## Ti4IrCo [P4/mmm, no. 123]
AM05+SOC results
remark: doubtful: the run may have ended in a false, metastable or unconverged electronic or spin state
net spin moment: 0.0 Bohr magnetons per atom

## Ga2SbBi [P-4m2]
PET-OMAD-S (machine-learned potential) results
bulk elastic modulus: 43 GPa

## Li2MgBr4 [Cmmm]
HSE06 results
calculated E_g^dir: 5.840 eV

## ZrMo3S8 [Imm2], -1% biaxial strain in the (010) plane
r2SCAN+D3(BJ) results
calculated band gap: 0.0 eV

## Al2TeS4 [C2/m, no. 12], lattice fixed to that of In2TeS4
MN12-SX results
calculated band gap: 2.3 eV

## YbH4N2 [I4_1/amd, no. 141]
HSE06 results
average electron effective mass: 0.42 m_0

## Hf4Mn [I4/m], on the lattice of Ta4Mn
LDA results
density of states within about 0.2 eV of the Fermi energy: 0.930 states/eV per atom

## SnO2 (tin dioxide) [Fd-3m, no. 227]
PBEsol+D3(BJ) results
calculated E_g^dir: 2.021 eV
measured: SnO2 (tetragonal, P42/mnm): band gap 3.6 eV

## La2AsBi [P4/mmm, no. 123]
MACE-MPA-0 (machine-learned potential) results
single-crystal elastic constant C44: 25.09 GPa
Poisson's ratio (Hill): 0.226
longitudinal wave velocity of the polycrystalline aggregate: 3.771 km s⁻¹
transverse sound velocity v_t of the polycrystalline aggregate: 2.244 km s⁻¹
θ_D from the mean sound velocity: 229.6 K

## BaMgAu [P-62m, no. 189], +1.5% strain applied along the [11-20] axis
PBEsol results
mean atomic volume: 28 Å^3/atom

## Sr4Cr3O10 [I4/mmm, no. 139], +1.6% biaxial (001) strain at constant perpendicular cell length
PBEsol results
remark: not the ground state
net spin moment: 0.4 Bohr magnetons per atom

## CsLiZrF6 [P312, no. 149], (0001) plane strained biaxially by -3%
PET-MAD-S 1.6 (machine-learned potential) results
mean atomic volume: 18 Å^3/atom

## PuGe3 [Pm-3m, no. 221]
LDA results
remark: not the ground state
ΔE_f: -0.5 eV per atom

## C16Cl8N2 [P-1, no. 2]
r2SCAN+D3(BJ) results
remark: doubtful
hole conductivity effective mass (directional harmonic mean): 5.516 m_0

## Li7TaO6 [R3, no. 146], (10-10) plane strained biaxially by +1%
HSE06 results
lattice parameter c: 14.71 Å
density: 4.172 g/cm^3
average nearest-neighbor distance: 1.922 Å
minimum distance from O to its nearest neighbors: 1.859 Å
d_max from O to its first coordination shell: 2.096 Å
out-of-plane strain normal to (10-10): -0.769 %

## SnSe3 [P4/nmm, no. 129]
PBEsol results
mean atomic volume: 24 Å^3/atom